Simulation summary

With optB86b-vdW, we obtain for an antiparallel bilayer of PtS2 in AbC AcB stacking (under a vertical pressure of 1 GPa, sites lettered from the bottom, anions in capitals) (remark: not checked against measurements) a ΔV (top vacuum − bottom vacuum) of 121.3 mV, an interlayer shear phonon frequency with the layers treated as rigid of 23.2 cm-1, a layer-breathing phonon frequency with the layers treated as rigid of 36.4 cm-1 and a ΔV (electrostatic potential averaged over atomic sites, top layer − bottom layer) of 112.1 mV.

With HSE06-D3(BJ) on r2SCAN+rVV10 geometries, we obtain for a bilayer of α-In2Se3-type In2S3 (fourfold side down) in AbBcA AbBcA stacking (sites lettered from the bottom, anions in capitals) (remark: not checked against measurements; a layer's own planes slip at some shifts, so it may keep its form only by symmetry) a ΔV (top vacuum − bottom vacuum) of -3390.3 mV.

Calculations on an R-type BN homobilayer with Ab Bc stacking (-2% equibiaxial strain, bottom-up stacking notation, uppercase anions) with optB86b-vdW (remark: not checked against measurements) yield a ΔV (top vacuum − bottom vacuum) of 126.1 mV, an interlayer shear phonon frequency with the layers treated as rigid of 34.8 cm-1, a layer-breathing phonon frequency with the layers treated as rigid of 88.1 cm-1 and a ΔV (electrostatic potential averaged over atomic sites, top layer − bottom layer) of 122.4 mV.

Calculations on a parallel bilayer of SnS2 on HfS2 in AbC CaB stacking (stacking sequence read from the bottom up, capital letters denote anions, lattice-matched by strain) with HSE06-D3(BJ) on r2SCAN+rVV10 geometries (remark: not checked against measurements) yield a ΔV (top vacuum − bottom vacuum) of 54.7 mV.

With rev-vdW-DF2, we obtain for a parallel bilayer of PtS2 on GaS midway between AbbA BcA and AbbA CaB stacking (sites lettered from the bottom, anions in capitals, strained to a common lattice) (remark: not checked against measurements) a ΔV (top vacuum − bottom vacuum) of -152.1 mV.

Calculations on a parallel bilayer of ZrS2 on GaSe in AbbA AbC stacking (stacking sequence read from the bottom up, capital letters denote anions, lattice-matched by strain) with optB86b-vdW (remark: not checked against measurements) yield a ΔV (top vacuum − bottom vacuum) of -188.4 mV.

Calculations on a bilayer of H-WSTe (Te-W-S from the bottom) on MoSe2 in AbA AbA stacking (stacking sequence read from the bottom up, capital letters denote anions, lattice-matched by strain) with optB86b-vdW (remark: not checked against measurements) yield a ΔV (top vacuum − bottom vacuum) of -1298.1 mV.

With rev-vdW-DF2, we obtain for a bilayer of WSSe (Se-W-S from the bottom) on WSe2 midway between AbA BcB and AbA CaC stacking (stacking sequence read from the bottom up, capital letters denote anions, lattice-matched by strain) (remark: not checked against measurements) a ΔV (top vacuum − bottom vacuum) of -710.5 mV.

With rev-vdW-DF2, we obtain for an AbA-CbC-stacked bilayer of Janus MoSSe (Se-Mo-S, bottom to top) on MoSe2 (stacking sequence read from the bottom up, capital letters denote anions, lattice-matched by strain) (remark: not checked against measurements) a ΔV (top vacuum − bottom vacuum) of -730.8 mV, an interlayer shear phonon frequency with the layers treated as rigid of 12.2 cm-1 and a layer-breathing phonon frequency with the layers treated as rigid of 28.1 cm-1.

Calculations on an antiparallel bilayer of HfS2 in AbC AcB stacking (at -2% biaxial strain, sites lettered from the bottom, anions in capitals) with optB86b-vdW (remark: not checked against measurements) yield a ΔV (top vacuum − bottom vacuum) of 64.9 mV, an interlayer shear phonon frequency with the layers treated as rigid of 13.4 cm-1, a layer-breathing phonon frequency with the layers treated as rigid of 31.7 cm-1 and a ΔV (electrostatic potential averaged over atomic sites, top layer − bottom layer) of 54.6 mV.

With rev-vdW-DF2, we obtain for an antiparallel bilayer of H-WTe2 on H-MoTe2 midway between AbA BaB and AbA CbC stacking (sites lettered from the bottom, anions in capitals, strained to a common lattice) (remark: not checked against measurements) a ΔV (top vacuum − bottom vacuum) of 37.4 mV.

Calculations on a bilayer of WSSe (S-W-Se from the bottom) on MoSSe (S-Mo-Se from the bottom) in AbA BaB stacking (stacking sequence read from the bottom up, capital letters denote anions, lattice-matched by strain) with HSE06-D3(BJ) on r2SCAN+rVV10 geometries (remark: not checked against measurements) yield a ΔV (top vacuum − bottom vacuum) of 1499.9 mV.